When a vacancy of Mg next to a vacancy of O in MgO (Fm-3m) (in its lowest form at each charge) is calculated with HSE06 (remark: not checked against measurements), the relaxation volume in charge state 0 is 4.0 Å³, the minimum dE_f/dε over defect orientations for biaxial tensile strain in the (001) plane, charge state 0 is -117 meV/%, the maximum dE_f/dε over defect orientations for biaxial tensile strain in the (001) plane, charge state 0 is -27 meV/%, the strain derivative of the defect formation energy for uniaxial stress along [110] (tensile strain positive), charge state 0, minimum over defect orientations is -56 meV/% and the strain derivative of the defect formation energy for uniaxial stress along [110] (tensile strain positive), charge state 0, maximum over defect orientations is -13 meV/%.
We ran HSE06-D3//r²SCAN+rVV10 on MeSO3H adsorbed on β-Si3N4(0001) with 6.0 NH2 and 6.0 NH per nm² (adsorbed without dissociation, 0.67/nm²) (remark: not checked against measurements; at best metastable, as a reacted form is lower in r2SCAN+rVV10) and found that its adsorption energy, defined as E(adsorbate/surface) − E(surface) − E(free adsorbate) is -0.57 eV.
We ran r²SCAN on Ru migration by the interstitial mechanism in monoclinic HfO2 (P21/c) (path: the lowest for long-range travel within one plane, charge +1) (remark: a rival form or path lies close; the supercell may bias an open shell's anisotropy; not checked against measurements) and found that its migration barrier at a hydrostatic volumetric strain of -1.5% is 3.492 eV, its migration barrier at a hydrostatic volumetric strain of +1.5% is 2.972 eV, its migration energy at +2% biaxial strain in the (001) plane is 3.271 eV, its E_m under [100] uniaxial stress at -1% strain is 3.311 eV and its E_m under [100] uniaxial stress at +1% strain is 3.120 eV.
We ran optB88-vdW//rev-vdW-DF2 on Ni(CH3N(CH3)CH2CHN(CH3)CH3)Cl2* dissociation to NiCl2* and CH3N(CH3)CH2CHN(CH3)CH3* on Si-terminated NiSi2(111) (remark: this method puts whole depositions too far uphill) and found that its reaction energy at infinite separation of the adsorbed species is -1.44 eV.
We ran PBEsol on Ca-doped polar orthorhombic Hf0.5Zr0.5O2 (Pca2₁) with Ca on 3.12% of cation sites and charge-compensating vacancies on 1.56% of O sites (ε_biax = +3%, (111) film, one Zr16Hf15CaO63 SQS, monodomain, axes: 1 long, 3 along P (P = 0 in fluorite)) (remark: not checked against measurements) and found that its second-order elastic constant C11 is 232 GPa, its second-order elastic constant C22 is 348 GPa, its second-order elastic constant C33 is 353 GPa, its second-order elastic constant C23 is 106 GPa, its second-order elastic constant C13 is 62 GPa and its second-order elastic constant C12 is 85 GPa.
When one Mo atom adsorbed on free-standing monolayer h-BN with a six-atom (one-ring) hole whose 6 rim atoms are each capped by one H is calculated with rev-vdW-DF2 on r²SCAN+rVV10 geometries (remark: not checked against measurements; the top is a crossing of two electronic states; a trap on the path costs more to leave; assumes that the spin changes freely), the activation energy for penetration of the sheet from the site where it lands is 0.26 eV.
When electron-impact ion-pair formation from gas-phase GeHI giving GeH⁺ and I⁻ is calculated with CCSD(T)//ωB97X-D3(BJ) (remark: not checked against measurements), the thermodynamic energy threshold E_thr at 0 K is 7.56 eV.
We ran r²SCAN on an O atom (bonded to 1 In, 1 Ga and 1 Zn; 3.94 Å from the defect) at an O vacancy holding two H (charge 0; as one H on metal and a hydroxyl; the missing O was bonded to 3 In; nearest metals In at 2.0 Å, In at 2.1 Å, In at 2.3 Å, Zn at 3.0 Å and Zn at 3.2 Å) in InGaZnO4 (amorphous) (remark: such values missed their lab check; a learned potential made the glass; it may ionize in a larger cell; includes a lasting rearrangement of the glass) and found that its NQCC C_Q for ¹⁷O is 3.87 MHz and its EFG tensor asymmetry is 0.01.
When the aqueous cleavage of the B-O bond of [B(OH)F2-OSiH3]⁻ (a cluster model of borosilicate glass) by HF (3 further explicit waters, etchant at 1 mol/L, dissociative path) is calculated with ωB97M-V/SMD//B3LYP-D4 (remark: this method missed its lab check; no saddle was found, so a constrained structure stands in for it), the ΔE_el(TS2, B–F formation) vs. separated reactants is 27.1 kJ mol⁻¹.
We ran r²SCAN+rVV10 on a free-standing (111) slab of cubic (Fm-3m) ZrO2 with 5 cation layers (in-plane lattice relaxed, with areas as cut, bare, held to its symmetry) (remark: not checked against measurements; keeps its phase only while its symmetry is held) and found that its E_surf (mean of both faces) is 1.15 J/m2, its ΔE vs. bulk monoclinic (P21/c) is 457.4 meV per cation and its magnitude of the vacuum-level step across the film is 0.00 eV.
We ran PBEsol on hydrogen at the Σ17 (530)[001] symmetric tilt boundary of bcc Mo (solute coverage of one atom per 0.87 nm²) (remark: only its sign in r2SCAN was checked against measurements) and found that its free-surface minus interface segregation energy per solute atom (Rice-Wang, negative = embrittling), with the most stable site on either fracture surface is -0.53 eV.
We ran transition-state theory on rev-vdW-DF2//r²SCAN+rVV10 (no better than guessing on published processes) on the initial uptake of RuO4 after the inhibitor HCOOH (100 Pa; a full layer wherever it stays) on bare Cu(111) vs. methylated amorphous SiO2 standing in for SiOCH, σ(Si-CH3) = 2.8 nm⁻², σ(OH) = 1.4 nm⁻² (precursor partial pressure 10 Pa) (remark: this method missed its lab check on sticking probabilities; first steps on ideal surfaces, not a film's selectivity; one patch of a glass that a learned potential made; the slab may have a lower form; this approach missed its lab check on selectivity; uptake on SiOCH may be too low) and found that its log10 of the relative uptake rate on Cu(111) versus SiOCH at 350 °C is 6.5.
We ran HSE06 on r²SCAN geometries on an H atom (neighbours Zn at 1.73 Å (which has 4 O); nearest O at 2.24 and 2.44 Å) with the most spin in its sphere at interstitial H (charge 0; as H on metal; nearest metals Zn at 1.7 Å, In at 2.6 Å, In at 2.7 Å, Zn at 3.0 Å and Ga at 3.0 Å) in a-InGaZnO (In:Ga:Zn = 3:1:2) (remark: a learned potential made the glass; the structure isn't a minimum in HSE06; this form is never the stable one in HSE06) and found that its integrated s spin density within the atom's PAW sphere is 0.283 electrons.
When the ledge along [-12-10] on the (10-10)-oriented surface of Ru (#194) (monolayer-high step on the unreconstructed (30-31) vicinal surface, 12.7 Å wide terraces with closely spaced top two planes, PBEsol minimum-energy edge termination with 8-fold coordinated Ru as its least coordinated atom) is calculated with r²SCAN+rVV10 on rescaled PBEsol geometries (remark: such dipoles came out smaller than the few measured ones), the step-induced dipole moment μ per edge repeat (μ > 0 lowers the work function) is -0.036 D.
We ran transition-state theory on r²SCAN+rVV10 on the reaction Ru(tmm)(CO)3 → Ru(tmm)(CO)2* + CO (Ru(tmm)(CO)3 = tricarbonyl(trimethylenemethane)ruthenium) at a full inhibitor layer of trimethoxy(propyl)silane (bound by Si(nPr)(OMe)3 + H* → SiC5H13O2* + CH4O; 1.6 per nm²), less one molecule per cell, on amorphous Ta2O5 surface bearing 4.7 OH groups per nm² (A = 1.27 nm², P = 10 Pa) (remark: not checked against measurements; an unconfirmed saddle; one patch of a glass that a learned potential made; the slab has a lower form; with estimated vibrations) and found that its log10(A / s⁻¹) for the reaction from the adsorbed state at 250 °C is 12.8 and its log10(k/s⁻¹) from the adsorbed state at 250 °C is -2.7.
When P_Al in Al3Ta(110) (Al termination, depth 4.0 Å) is calculated with rev-vdW-DF2 (remark: this method missed its lab check on pure metals), the ΔE_sub (P from PH3(g) − 3/2 H2(g), Al to Al(s)) is 0.11 eV.
We ran ωB97M-V/SMD//B3LYP-D4 on the second transition state in the aqueous cleavage of the Si-O bond of Si(OSiH3)2F-OSiH3 (a cluster model of SiO2) by H2SO4 (3 further explicit waters, etchant at 1 mol/L, its parts already together, associative path; at this point: H transfer) and found that its WBI(Si–O_leaving) is 0.47, its IAO charge on the central Si atom is 1.92 e and its charge of the departing O atom in the intrinsic atomic orbital basis is -0.89 e.
We ran DD-RSH-CAM on the point defect Cl_Te in hexagonal MoTe2 (remark: this method missed its lab check on levels) and found that its photoluminescence linewidth at room temperature for recombination of a valence-band hole with the defect in charge state 0 is 0.28 eV.
We ran r²SCAN+rVV10//rev-vdW-DF2 on adsorbed CH2C(C)CH on ε-TaN(10-11) (N termination) (remark: the same calculation in rev-vdW-DF2 missed its lab check) and found that its formation energy w.r.t. CH4(g) + H2(g) is 4.41 eV.
When a stack of WSe2, MoSe2 and WSe2 (bottom to top) in AbA BcB CaC stacking (sites lettered from the bottom, anions in capitals, strained to a common lattice) is calculated with rev-vdW-DF2 with spin-orbit coupling (remark: not checked against measurements), the fraction of the CBM state localized on layer 2 from the bottom is 57 % and the fraction of the CBM state localized on layer 3 from the bottom is 14 %.
When a C_O-Sn_Si pair in low quartz (SiO2) (charge -1, spin 1/2, about C1 symmetry, nucleus: Si with 3 O at 1.62 to 1.65 Å and 1 C at 1.78 Å, 1.78 Å from the atom with the most spin) is calculated with HSE06 (remark: the isotropic part lacks core polarization), the ²⁹Si principal hyperfine coupling constant (smallest in magnitude) is 35.9 MHz, the middle principal silicon-29 HFC value by magnitude is 43.2 MHz and the largest-magnitude principal component of A(²⁹Si) is 44.9 MHz.
We ran HISS on O-vacancy defect near the interface between Al2O3 and Al0.25Ga0.75N(0001) (amorphous Al2O3 on Al0.25Ga0.75N(000-1) (N face), interface no. 2, 2.9 Å from the interface into the Al2O3, site with 3 Al nearest neighbours) (remark: one site in one model; includes a wider rearrangement of the stack; a lower structure may be missing; the same calculation in HSE06 missed its lab check) and found that its E(+2/0) − E_V, with E_V of Al0.25Ga0.75N is 2.38 eV.
When an In atom (bonded to 7 O; 2.36 Å from the defect) at interstitial H (charge -1; as a hydroxyl; nearest metals In at 2.4 Å, In at 2.5 Å, In at 2.9 Å, Ga at 2.9 Å and Ga at 3.3 Å) in a-InGaZnO (In:Ga:Zn = 3:1:1) is calculated with HSE06 on r²SCAN geometries (remark: such values missed their lab check, which had only other elements; a learned potential made the glass; metals trap two of the electrons, and in HSE06 such forms are almost never as stable as charge +1; the sign means little, as η is near 1), the ¹¹⁵In quadrupole coupling C_Q (eQV_zz/h) is -278 MHz.
We ran PBEsol on polar orthorhombic (Pca21) ZrO2 with Er on 6.25% of the cation sites and compensating vacancies on 1.56% of the O sites ((111) film at +2% biaxial strain, one quasi-random Zr30Er2O63 cell, single domain, axis 1 the long one and 3 along the polarization as counted from fluorite) (remark: not checked against measurements) and found that its second-order elastic constant C11 is 282 GPa, its second-order elastic constant C22 is 349 GPa, its second-order elastic constant C33 is 350 GPa, its second-order elastic constant C23 is 111 GPa, its second-order elastic constant C13 is 83 GPa and its second-order elastic constant C12 is 105 GPa.